{"compound": "a-Al2O3 with a surface OH coverage of 7.2 per nm²", "system": "reaction MoF6 → MoF5* + F* at a full inhibitor layer of butylphosphonic acid (bound by BuPO3H2 + OH* → PC4H10O3* + H2O; 5.4 per nm²), 10 Pa gas pressure, 1.11 nm² cell", "method": "transition-state theory on r2SCAN+rVV10", "remark": "not checked against measurements; from a constrained structure, not a true saddle; one patch of a glass that a learned potential made; the reference layer relaxed to a lower form; the slab has a lower form; with estimated vibrations", "log10 of the prefactor of the reaction from the adsorbed state in s⁻¹ (400 °C)": 10.3, "log10 of the rate constant of the reaction from the adsorbed state in s⁻¹ (400 °C)": -30.2}